Calculated properties

Ge(111), with one H on each top Ge atom, reaction Ge-H* + Si2Cl6 → Ge-Si(SiCl3)Cl2* + HCl (ligand exchange on a hydrogen-ended surface; SiCl3 = trichlorosilyl), 1.25 nm² cell
functional: transition-state theory on HSE06-D3(BJ)//r2SCAN+rVV10
remark: not checked against measurements
common logarithm of the rate constant in s⁻¹ for the adsorbed reactant to cross the barrier at 300 °C: -4.8
common logarithm of the rate constant in s⁻¹ for the adsorbed reactant to cross the barrier at 400 °C: -2.2

β-Si3N4(0001) with 6.0 OH and 6.0 NH per nm², etch step (*N)2(*NH)Si(OH) + HF(g) + HF(g) → (*N)(*NH)SiF(OH) + *NH + HF(g) (HF breaking the Si-N back bond (to *N), with a second HF as the proton's relay), 1.50 nm² cell
functional: transition-state theory on HSE06-D3(BJ)//r2SCAN+rVV10 with a CCSD(T) cluster correction
remark: r2SCAN+rVV10 missed its lab check on barriers; a higher saddle may lie on the way; the saddle may be that of another motion; the surface is metastable, as it has a lower form
log10 of the rate constant in s⁻¹ for passage from the adsorbed state through the TS at 25 °C: -11.1
log10 of the rate constant in s⁻¹ for passage from the adsorbed state through the TS at 250 °C: -1.0
log10 of the rate constant in s⁻¹ for passage from the adsorbed state through the TS at 600 °C: 4.3

α-quartz SiO$_2$(0001) with a geminal silanol density of 9.7 nm⁻², etch step (*O)SiF3 + HCl(g) + H2O(g) → *OH + H2O(g) + SiClF3(g) (HCl breaking the last Si-O back bond, with H2O as the proton's relay; once the site has reacted with 1 HF), 1.44 nm² cell
functional: transition-state theory on HSE06-D3(BJ)//r2SCAN+rVV10 with a ωB97M-V cluster correction
remark: r2SCAN+rVV10 missed its lab check on barriers; a proton is already shared or passed in the adsorbed state; the products lie above the transition state
log10 of the rate constant in s⁻¹ for passage from the adsorbed state through the TS at 25 °C: -12.0
log10 of the rate constant in s⁻¹ for passage from the adsorbed state through the TS at 250 °C: -1.8

amorphous Al$_2$O$_3$ with 7.2 OH/nm², reaction O-H* + ZnEt2 → O-ZnEt* + C2H6 (first ligand exchange), 1.11 nm² cell
functional: transition-state theory on HSE06-D3(BJ)//r2SCAN+rVV10
remark: r2SCAN+rVV10 missed its lab check on barriers; one patch of a glass that a learned potential made
common logarithm of the rate constant in s⁻¹ for the adsorbed reactant to cross the barrier at 100 °C: 7.3
common logarithm of the rate constant in s⁻¹ for the adsorbed reactant to cross the barrier at 200 °C: 8.3
common logarithm of the rate constant in s⁻¹ for the adsorbed reactant to cross the barrier at 300 °C: 9.0
common logarithm of the rate constant in s⁻¹ for the adsorbed reactant to cross the barrier at 400 °C: 9.5

hydrogen-passivated Si(100)-2×1 surface with one H bonded to each dimer Si atom, reaction Si-H* + Al2Me6 → Si-Al2Me5* + CH4 (ligand exchange on a hydrogen-ended surface), 1.18 nm² cell
functional: transition-state theory on HSE06-D3(BJ)//r2SCAN+rVV10
remark: not checked against measurements
lg(k/s⁻¹) for passage over the barrier from the adsorbed state at 100 °C: -8.3
lg(k/s⁻¹) for passage over the barrier from the adsorbed state at 200 °C: -3.8
lg(k/s⁻¹) for passage over the barrier from the adsorbed state at 300 °C: -0.9
lg(k/s⁻¹) for passage over the barrier from the adsorbed state at 400 °C: 1.1

hydroxylated anatase TiO$_2$(001) with 4.7×10¹⁴ cm⁻² terminal OH groups, reaction O-H* + O-Ti(OtBu)3* → (O)2Ti(OtBu)2* + tBuOH (later ligand exchange; following O-H* + Ti(OtBu)4 → O-Ti(OtBu)3* + tBuOH; the grafted Ti is bonded to one O and one OH of the surface), 1.28 nm² cell
functional: transition-state theory on RPBE//r2SCAN+rVV10
remark: r2SCAN+rVV10 missed its lab check on barriers
base-10 logarithm of the barrier-crossing rate constant in s⁻¹ at 100 °C: 10.5
base-10 logarithm of the barrier-crossing rate constant in s⁻¹ at 200 °C: 11.0
base-10 logarithm of the barrier-crossing rate constant in s⁻¹ at 300 °C: 11.3
base-10 logarithm of the barrier-crossing rate constant in s⁻¹ at 400 °C: 11.6

Si$_{0.5}$Ge$_{0.5}$(100) with coadsorbed OH (on every dimer Si) and H (on every dimer Ge) in an alternating-side pattern along the row, etch step (*Ge)(*GeH)(*Si)Si(OH) + HF(g) → (*Ge)(*Si)SiF(OH) + *GeH2 (HF breaking the Si-Ge dimer bond), at the Si that starts bonded to O at 1.66, Si at 2.36, Ge at 2.40 and Ge at 2.46 Å, whose 2.46 Å bond breaks, 1.22 nm² cell
functional: transition-state theory on HSE06-D3(BJ)//r2SCAN+rVV10
remark: r2SCAN+rVV10 missed its lab check on barriers; one random arrangement of the alloy
log10 of the rate constant in s⁻¹ for passage from the adsorbed state through the TS at 25 °C: -15.9
log10 of the rate constant in s⁻¹ for passage from the adsorbed state through the TS at 250 °C: -3.5
log10 of the rate constant in s⁻¹ for passage from the adsorbed state through the TS at 600 °C: 3.0